Computed values

Al3Bi2SbO6 in C2/m by DFT-PBEsol → Bi–neighbour distance averaged over the 2 closest atoms 2.395 angstrom, Sb–neighbour distance averaged over the 2 closest atoms 2.349 angstrom
Ba2Ca2Zn2BiAs3 in Cm by DFT-r2SCAN → Bi–neighbour distance averaged over the 2 closest atoms 2.893 angstrom, As–neighbour distance averaged over the 2 closest atoms 2.618 angstrom